Simulation summary

formula  space group  system  functional  remark  result
C5Si  P3m1  -  PBE0  -  calculated smallest direct gap 5.076 eV
GeSiCSn  Pmn2_1  +1% uniaxial deformation along [001]  DFT-PBEsol  doubtful: the gap is so narrow that the bands may be crossed or inverted  calculated smallest direct gap 0.167 eV
Al4PAs2Sb  Pmm2  +3% biaxial (001) strain at constant perpendicular cell length  DFT-r2SCAN  -  mean electron mass 0.27 m_e
AuBr  -  sheet, +6% uniaxial strain in its plane, at right angles to a shortest lattice vector  HSEsol  -  ionization energy 6.08 eV
Ag2In2Sn  Cm  +1% biaxial strain in the (100) plane  DFT-PBEsol  -  volume 21.4 Å³/atom
Mg2PI  R3m  -  PBE+D3(BJ)  doubtful  mean electronic relative permittivity 5.735; long-wavelength refractive index (mean over directions) 2.395
AgNi intermetallic  P3m1  -  EAM (force field)  -  volume 14.5 Å³/atom
VSSe  P-3m1  -  PBE+D3(BJ)  -  energy of formation -0.85 eV/atom